| Compound | Theory | Remark | Adsorption energy at the step foot, relative to the free atom (negative = bound) [eV] |
|---|---|---|---|
| single iron adatom at the B-type step edge, with its triangular microfacet, on hafnium (0001) | RPBE | the same calculation in r2SCAN+rVV10 missed its lab check on metal adatoms; the adatom is metastable, as it's lower once it enters or rearranges the surface; functionals disagree on its spin | -4.228 |